First-principles data

Task: estimate the PBE result for Cu2CdTiTe4 (I-42m) (under uniaxial strain of +0.5% in the [110] direction) (remark: doubtful).
Answer: electron effective mass 0.76 m_e

Task: estimate the revPBE+D3(BJ) result for InGa4N5 (I-4m2).
Answer: electron effective mass 0.11 m_e

Task: estimate the GLLB-SC result for Ag2LiCl2Br (P3m1) (-1.5% isotropic strain within the (0001) plane).
Answer: electron effective mass 0.33 m_e

In the lab, unstrained ZnSe (F-43m) shows an electron mass of 0.14 m_e (298 K).
Q: What does rev-vdW-DF2 give for zincblende ZnSe (+3.6% isotropic strain within the (001) plane)?
A: The electron effective mass is 0.08 m_e.

Task: estimate the revPBE result for InAlO3 (I4/mcm).
Answer: electron effective mass 0.21 m_e

Task: estimate the PBEsol result for ordered CdSe0.25Te0.75 (P3m1) (-1% isotropic strain within the (0001) plane) (remark: doubtful: the gap is so narrow that the bands may be inverted).
Answer: electron effective mass 0.05 m_e

Task: estimate the LDA result for ordered W0.5Mo0.5S0.75Te1.25 (Pm) (ε = +1.5% along [100], all other strain components zero).
Answer: electron effective mass 0.64 m_e

Task: estimate the r2SCAN result for ordered PbZnS1.5Se0.5 (P3m1).
Answer: electron effective mass 0.77 m_e

Task: estimate the vdW-DF2 result for ordered BiOCl0.75Br0.25 (Amm2) (-3% isotropic strain within the (001) plane).
Answer: electron effective mass 0.39 m_e

Task: estimate the GLLB-SC result for ordered Zn0.5Cd0.5Se0.5Te0.5 (Pmm2) (under uniaxial strain of -2% in the [010] direction).
Answer: electron effective mass 0.10 m_e

Task: estimate the vdW-DF-cx result for fluorite MgF2 (Fm-3m) (under uniaxial strain of -1% in the [110] direction).
Answer: electron effective mass 0.49 m_e

Q: What does mBJ give for BaSr2Hf3O9 (P4/mmm)?
A: The electron effective mass is 0.56 m_e.

Q: What does PBEsol give for TaNbO5 (P2/m) (-1.5% biaxial strain in the (100) plane, other dimensions held) (remark: doubtful)?
A: The electron effective mass is 0.71 m_e.

Q: What does GFN1-xTB (tight binding) give for WMo3S8 (Imm2) (-1.2% biaxial strain in the (010) plane) (remark: doubtful: it relaxed to a cell whose proportions differ from the given one's by over 8%)?
A: The electron effective mass is 0.89 m_e.

Q: What does PBEsol give for Cs2SnF6 (Fm-3m)?
A: The electron effective mass is 0.72 m_e.

Q: What does PBE give for a two-dimensional (2D) nanosheet of HfS2?
A: The electron effective mass is 0.43 m_e.

Task: estimate the PBE result for Sc5In2N7 (R-3m) (+0.75% biaxial strain in the (0001) plane).
Answer: electron effective mass 0.51 m_e

Task: estimate the MS2 result for H12CuSnN2O6 (P-1) (+1.5% isotropic strain within the (100) plane) (remark: doubtful).
Answer: electron effective mass 3.89 m_e

Q: What does PBEsol give for MgNiO2 (R-3m) (+1.2% biaxial strain in the (0001) plane)?
A: The electron effective mass is 1.82 m_e.

Q: What does RPBE give for Al3PAs2 (Cmc2_1) (under uniaxial strain of +1.5% in the [010] direction)?
A: The electron effective mass is 0.32 m_e.

Task: estimate the LDA result for Zn3InScO6 (R3m).
Answer: electron effective mass 0.24 m_e

Task: estimate the vdW-DF result for Ga2ScBN4 (Pm) (at the lattice parameters of Ga2AlBN4).
Answer: electron effective mass 0.35 m_e

Q: What does PW91 give for Si2GeO6 (C222)?
A: The electron effective mass is 0.54 m_e.

Q: What does PBEsol give for ordered Ga0.5Al0.5N (P3m1)?
A: The electron effective mass is 0.24 m_e.